Calculated properties

r²SCAN run on HfZr2N2 in C2/m finished: density ρ = 8.99 g/cm³, ΔE vs. competing phases = 28 meV atom⁻¹, cohesive energy (E_coh) = 7.05 eV atom⁻¹, N(EF) = 0.40 per eV per atom